Calculated properties

| crystal | space group | case | method | remark | result |
|---|---|---|---|---|---|
| Hg0.25Mg0.75S/Zn0.4375Cd0.5625S0.75Te0.25 on Zn0.4375Cd0.5625S0.75Te0.25(110) | - | - | HSE06 with spin–orbit coupling | - | conduction-band edge of Zn0.4375Cd0.5625S0.75Te0.25 above that of Hg0.25Mg0.75S -0.0773 eV; valence-band edge of Hg0.25Mg0.75S above that of Zn0.4375Cd0.5625S0.75Te0.25 -0.947 eV; theoretical E_g(Hg0.25Mg0.75S) 2.72 eV; theoretical E_g(Zn0.4375Cd0.5625S0.75Te0.25) 1.70 eV |
| Pmn21 Cu2ZnSiS4(010) on I-42m Cu2HgSiTe4(103) | - | - | r2SCAN+rVV10 | - | work of separation W_sep 0.297 J/m^2; shortest interatomic distance across the interface 2.28 angstrom; dipole potential step across the interface -0.0625 eV |
| Pmc21 ScAlN2(010) [wurtzite (10-10)] on P4/nmm BiOI(001) | - | - | r2SCAN+rVV10 with HSE06 band edges | - | valence-band edge of ScAlN2 above that of BiOI 1.67 eV; conduction-band edge of ScAlN2 above that of BiOI 3.87 eV |
| I4/mmm TaNi2(110) on top of Fd-3m C(111) | - | - | r2SCAN+rVV10 with HSE06 band edges | this method failed a lab check: a barrier's change between two metals on one substrate | n-type SBH 4.54 eV; p-type SBH 0.766 eV |
| Fm-3m Al(110)/Pm-3n Mo3Ga(110) | - | - | r2SCAN+rVV10 | - | work of separation W_sep 4.56 J/m^2; shortest interatomic distance across the interface 2.54 angstrom; contact potential difference V_CPD 0.307 eV |
| β-(Al0.25Ga0.75)2O3/β-(Al0.75Ga0.25)2O3 heterojunction on a (001) β-(Al0.25Ga0.75)2O3 substrate | - | - | a dielectric-dependent hybrid with spin–orbit coupling | - | conduction-band edge of β-(Al0.75Ga0.25)2O3 above that of β-(Al0.25Ga0.75)2O3 0.936 eV; theoretical E_g(β-(Al0.25Ga0.75)2O3) 5.55 eV; theoretical E_g(β-(Al0.75Ga0.25)2O3) 6.75 eV |
| SrZrO3/SrSnO3 on SrZrO3(001) | - | - | a dielectric-dependent hybrid with spin–orbit coupling | this method failed a lab check: barrier for electrons | conduction-band edge of SrSnO3 above that of SrZrO3 -1.97 eV |
| P-62m Yb3Si5(10-10)/P213 FeSi(100) | - | - | r2SCAN+rVV10 | - | shortest interatomic distance across the interface 2.21 angstrom; dipole potential step across the interface -0.428 eV |
| Tl(0001) on top of Al2O3(0001) (corundum type) | - | - | r2SCAN+rVV10 with HSE06 band edges | - | n-type SBH 4.89 eV |
| CdBr2 on MoS2 | - | - | HSE06 with r2SCAN's spin-orbit shift | - | theoretical E_g(MoS2) 2.07 eV; theoretical E_g(CdBr2) 4.38 eV |
| Pm-3m SrTiO3(110)/P-4m2 AlGaAs2(100) [zincblende (110)] | - | - | r2SCAN+rVV10 | - | work of separation W_sep 1.72 J/m^2; shortest interatomic distance across the interface 1.81 angstrom; dipole potential step across the interface -1.64 eV |
| P-62m TaN(10-11)/Fm-3m ZrN(100) | - | - | r2SCAN+rVV10 | - | work of separation W_sep 2.18 J/m^2; shortest interatomic distance across the interface 2.16 angstrom; contact potential difference V_CPD 1.95 eV |
| ML PdS2/TiS2 | - | - | r2SCAN+rVV10 | - | rigid work of separation 0.280 J/m^2; vertical distance between the monolayer and the surface 3.07 angstrom; WF of the contact 5.95 eV; vacuum level (VL) shift due to the added sheet -0.370 eV |
| Pm-3m K3OI(100)/Pm-3m SrTiO3(110) stack, fit 3 | - | - | r2SCAN+rVV10 with HSE06 band edges | - | valence-band edge of K3OI above that of SrTiO3 2.19 eV; conduction-band edge of K3OI above that of SrTiO3 1.21 eV |
| CdGaON | Pca21 | - | HSE06 hybrid DFT | - | theoretical E_g 1.68 eV |
| SrAs2O6 | P-31m | (11-22) facet | r2SCAN+rVV10 | - | VBM depth below vacuum (semi-local functional) 7.42 eV; electron affinity χ from a semilocal functional 2.99 eV |
| P63/m Nb3Te4(10-10)/Fm-3m TiC(100) | - | - | r2SCAN+rVV10 | - | work of separation W_sep 1.32 J/m^2; shortest interatomic distance across the interface 2.11 angstrom; contact potential difference V_CPD -0.944 eV |
| AlPSb (87.5% Sb)/GaAsSb (50% Sb) heterojunction on a (001) InP substrate | - | - | HSE06 with spin–orbit coupling | - | conduction-band edge of GaAs0.5Sb0.5 above that of AlP0.125Sb0.875 -0.326 eV; valence-band edge of AlP0.125Sb0.875 above that of GaAs0.5Sb0.5 -0.0960 eV; theoretical E_g(AlP0.125Sb0.875) 1.16 eV; theoretical E_g(GaAs0.5Sb0.5) 0.741 eV |
| Fm-3m Ag(110) on R-3c InBO3(10-11) | - | - | r2SCAN+rVV10 | this method failed a lab check: work of separation | work of separation W_sep 0.989 J/m^2 |
| Pm-3m ScPd3(100) on top of R-3m NaErS2(10-14) | - | - | r2SCAN+rVV10 with HSE06 band edges | this method failed a lab check: a barrier's change between two metals on one substrate; 4f levels left out | n-type SBH 0.788 eV; p-type SBH 2.35 eV |
| Fd-3m Si(100)/F-43m SiC(100), fit 2 | - | - | r2SCAN+rVV10 | - | shortest interatomic distance across the interface 1.86 angstrom |
| P63/mmc La(0001) on F-43m BAs(110) | - | - | r2SCAN+rVV10 | - | shortest interatomic distance across the interface 2.49 angstrom; dipole potential step across the interface -1.75 eV |
| Cmcm NiB(010)/P3121 Te(10-10) | - | - | r2SCAN+rVV10 | - | shortest interatomic distance across the interface 2.32 angstrom; dipole potential step across the interface 0.618 eV |
| Fm-3m Cu(100)/I4/mmm Bi2O2Te(103) | - | - | r2SCAN+rVV10 | this method failed a lab check: work of separation | work of separation W_sep 1.46 J/m^2 |